{"compound": "Hf2TaC3", "space_group": "C2/m, #12", "method": "DFT (r2SCAN)", "magnetization M [μ_B/atom]": 0.00}
{"compound": "Ag12Ti5SnS18", "space_group": "P1, #1", "method": "r2SCAN+rVV10", "K0 [GPa]": 77}
{"compound": "RaHgTe2", "space_group": "I4/mcm", "method": "r2SCAN+rVV10", "K0 [GPa]": 36}
{"compound": "Sc2InGa2", "space_group": "P4/mbm, #127", "system": "(211) slab", "method": "DFT (r2SCAN)", "vacuum work function [eV]": 4.21}
{"compound": "BeGaAl2GeN5", "space_group": "Cmc21, #36", "method": "hybrid DFT (HSE06)", "theoretical bandgap [eV]": 4.50}
{"compound": "TaW8", "space_group": "P-3m1, #164", "method": "DFT (r2SCAN)", "shear modulus [GPa]": 150, "modulus of elasticity [GPa]": 388}
{"compound": "Li3TaPd3S4", "space_group": "P-43m, #215", "method": "DFT (r2SCAN)", "mass per unit volume [g/cm³]": 5.45, "E_hull (compound itself excluded from the hull) [meV per atom]": 110, "cohesive energy [eV per atom]": 4.26}
{"compound": "Li2BaSrSb2", "space_group": "Pmc21, #26", "method": "DFT (r2SCAN)", "atomic volume [Å3/atom]": 29.4}
{"compound": "BaThCuZnSi2", "space_group": "P3m1", "system": "temperature: 1200", "method": "PET-OMat, by classical dynamics", "average coefficient of linear thermal expansion between 300 K and 1200 K from MD simulations using a universal machine-learning potential [10⁻⁶/K]": 14.5}
{"compound": "Cs4Zr5O12", "space_group": "P-3m1, #164", "system": "(0001) slab", "method": "r2SCAN+rVV10", "valence band maximum below the vacuum level [eV]": 4.04}
{"compound": "LiZnGeO2(BO3)", "space_group": "Pbam, #55", "method": "TASK", "theoretical difference between the minimum direct gap and the fundamental gap with the TASK functional [eV]": 0.05}
{"compound": "TiAsTe4", "space_group": "Cm, #8", "method": "r2SCAN+D4", "magnetization M [μ_B/atom]": 0.00}
{"compound": "CoPdPt", "space_group": "P-3m1, #164", "method": "DFT (r2SCAN)", "maximum local magnetic moment [Bohr magnetons]": 2.22, "magnetization [T]": 0.00, "magnitude of the spin polarization at the Fermi level [%]": 0.00, "energy by which FM order is favored over the best competing order [meV per magnetic atom]": -12}
{"compound": "Ti9C4O2", "space_group": "P-3c1, #165", "method": "DFT (r2SCAN)", "remark": "the magnetic order is undecided", "magnetization M [μ_B/atom]": 0.05}
{"compound": "Li8Th3ZrTe12", "space_group": "P2, #3", "method": "DFT (r2SCAN)", "shear modulus [GPa]": 15, "modulus of elasticity [GPa]": 39}
{"compound": "Cr22ReO68(PO4)", "space_group": "Pm, #6", "method": "r2SCAN+rVV10", "magnetization M [μ_B/atom]": 0.00}